{"formula": "antiparallel bilayer of MoS2 in AbA BaB stacking", "case": "bottom-up stacking notation, uppercase anions", "xc": "LDA", "remark": "not checked against measurements", "valence band maximum with respect to the top-surface vacuum level [eV]": -5.650, "conduction band edge with respect to the vacuum level above the slab [eV]": -4.480}
{"formula": "van der Waals stack of 5 WS2 monolayers arranged as AbA BaB AbA BaB AbA", "case": "bottom-up stacking notation, uppercase anions", "xc": "rev-vdW-DF2", "remark": "not checked against measurements", "valence band maximum with respect to the top-surface vacuum level [eV]": -5.373, "conduction band edge with respect to the vacuum level above the slab [eV]": -4.316}